Crystal & Symmetry & Theory & Bulk modulus [GPa] & experiment \\
\hline
Rb₃PbCr₂O₄ & P1, No. 1 & r2SCAN+rVV10 & 28 & - \\
Th₃TlN & Pm3̄m, No. 221 & r2SCAN & 99 & - \\
delafossite LaCuO₂ & - & r2SCAN+rVV10 & 111 & bulk modulus 154 GPa (delafossite, rhombohedral, powder, high-pressure XRD) \\
Sc2Cr4Al3C3 & C2/m & r2SCAN & 141 & - \\
GdTiSbO₆ & P312, No. 149 & r2SCAN & 158 & - \\
Mg3NF3 & Pm-3m & PBE & 106 & - \\
CoNiAl2 & P4/mmm & r2SCAN & 175 & - \\
β-lithium aluminide & - & r2SCAN & 50 & - \\
LiScTl & P6̄m2, No. 187 & r2SCAN & 54 & - \\
CaScSiB₇ & Pmc2₁, No. 26 & r2SCAN & 150 & - \\
Fe₂Se₃S & P2₁, No. 4 & r2SCAN & 130 & - \\
EuBeSi & P6₃/mmc, No. 194 & r2SCAN & 66 & - \\